DFT results

Formula; Symmetry; Case; Theory; Remark; Workfunction [eV]
tetragonal CsCo2P2; I4/mmm; (100)-oriented surface, 12.7 Å thick layer; r2SCAN meta-GGA; doubtful; 3.61
Mg4Pd3Au; R-3m; (11-20) surface, 11.2 Å film; DFT-LDA; -; 4.02
orthorhombic Co2Pt2Cu; Imm2; (010)-oriented surface, 5.4 Å thick layer; HSE06 hybrid DFT; -; 4.78
LaNiGeN; P4/nmm; (100) surface, 5.7 Å film; DFT-LDA; -; 3.28
Rh5Zn; -; (101)-cut slab, approximately 10 Å thick, {331} in cubic notation, with cobalt replacing the outermost rhodium; HSE06 hybrid DFT; doubtful; 4.23
YScIr; P-62m; (10-10) surface, 18.3 Å film; DFT-LDA; -; 3.14
tetragonal Hf5Fe4Cu; P4/mmm; (110)-oriented surface, 8.7 Å thick layer; HSE06 hybrid DFT; -; 4.28
rhombohedral Sc2SiTe; R-3m; (10-10)-oriented surface, 5.7 Å thick layer; HSE06 hybrid DFT; -; 3.28
Ba2AgO4; I4/mmm; (001) surface, 12.9 Å film; r2SCAN meta-GGA; -; 3.52
monoclinic Ta3Mo; C2/m; (100)-oriented surface, 13.8 Å thick layer; r2SCAN meta-GGA; -; 4.77
tetragonal AgAl8; I4/mmm; (101)-oriented surface, 10.9 Å thick layer; DFT (PBEsol); -; 4.24
PtCu4; -; (001)-cut slab, about 7 Å thick, with cobalt in place of the outermost copper; r2SCAN meta-GGA; -; 4.86
hexagonal Au3Zn; P-6m2; (11-20)-oriented surface, 7.3 Å thick layer; r2SCAN meta-GGA; -; 4.68
tetragonal Ca2Mg5Y; I4/mmm; (100)-oriented surface, 8.0 Å thick layer; HSE06 hybrid DFT; -; 3.39
tetragonal Ca5Pd4Au; P4/mmm; (110)-oriented surface, 9.9 Å thick layer; HSE06 hybrid DFT; -; 2.95
NiHfAs2; -; (100) film, about 10 Å thick (on the ordered crystal's own axes), with P for the outermost As; HSEsol; -; 4.66